Computed values

monoclinic Re1 Si4 V1(210) surface [P2<sub>1</sub>/m]
functional: r2SCAN meta-GGA
work function: 4.57 eV

orthorhombic Ni2 Rh1 Sb3 Y3(100) surface [Imm2], spin-unpolarized
functional: GGA-PBEsol
work function: 3.71 eV

hexagonal MnAs (manganese arsenide) [P6<sub>3</sub>/mmc], (10-10) surface plane
functional: r2SCAN meta-GGA
work function: 4.57 eV

tetragonal C1 Mo1 N1 Zr2(001) surface [P4/nmm]
functional: r2SCAN meta-GGA
work function: 3.48 eV